First-principles data

| Crystal | Symmetry | System | Method | Result |
|---|---|---|---|---|
| Ba3Bi2Ca3In | No. 189 | element: F | r2SCAN+rVV10 | size of the change of volume for each F atom added 4.0 Å³ |
| AcBiO6Ra2 | No. 12 | - | r2SCANh | theoretical band gap 3.42 eV |
| dilithium metasilicate | No. 20 | - | r²SCAN | energy above competing phases 34 meV/atom |
| O2RbSc | No. 194 | - | HSE06 | theoretical least direct gap 5.56 eV |